Formula; Space group; Case; Theory; Remark; Result
Cu2PdY3; No. 123; -; r2SCAN; -; formation energy -0.46 eV/atom
Na2BiSbO4; C2; Cl substituting for O (3-fold site), 1 in 16; r2SCAN; doubtful; substitution energy 1.75 eV
MgMn5O8; I-4m2; Re substituting for Mn (site 1 of 2), 1 in 10; r2SCAN; "not the ground state; doubtful"; substitution energy 4.44 eV
CoFe3Mn; No. 8; -; PBEsol; doubtful; "density of states within about 0.4 eV of the Fermi level 1.522 states/eV per atom; spin polarisation near the Fermi level 0.54 %; largest spin moment on one atom 1.019 μB"
Cu3NiTe4; No. 215; Br_Te center, 1 in 16; SG4; doubtful: it includes the strain energy of another functional's geometry; substitution energy -0.54 eV
GeMn2; No. 194; As_Ge center, 8.33% As; PBEsol; -; "density of states within about 0.4 eV of the Fermi level 0.964 states/eV per atom; spin polarisation near the Fermi level -12.16 %; net spin moment of the cell 47.33 μB; largest spin moment on one atom 2.117 μB"
Ru6Si5Ti; No. 65; (010) face, 18.7 Å film; PBEsol; -; work function 5.01 eV
Rb2OsO4; I-42m; (101) surface, 10.2 Å film; MS1; doubtful: it includes the strain energy of another functional's geometry; surface energy 0.12 J/m2
V7Pt; I4/mmm; (100) surface, 10.5 Å film; r2SCAN; -; "mean distance to the nearest neighbour 2.510 Å; distance between the film's outermost nuclei 8.461 Å; shortest distance between two atoms 2.436 Å"
O6Pb3Sn; No. 148; (11-20) face, 11.9 Å film; PBEsol; doubtful: this method may have relaxed the cell to another structure than the given one; electron affinity 4.71 eV
GeSb2Zr6; No. 157; neutral Zr_Sb center, 27-atom cell; r2SCAN; -; density of states within about 0.4 eV of the Fermi level 0.659 states/eV per atom
Sn2Si4C3Ge3; P1; neutral Si-on-Sn antisite (next to 1 C), 24-atom cell, from the pure elements; r2SCAN; -; formation energy -0.93 eV